First-principles data

Ti4Nb3Pt2 (space group P-3m1)
functional: r²SCAN
Re(ε) at 633 nm: -12
imaginary part of the dielectric constant at a wavelength of 633 nm: 39

SbTeSe4 (space group P2/m)
functional: r2SCAN+rVV10
Re(ε) at 633 nm: 25
imaginary part of the dielectric constant at a wavelength of 633 nm: 11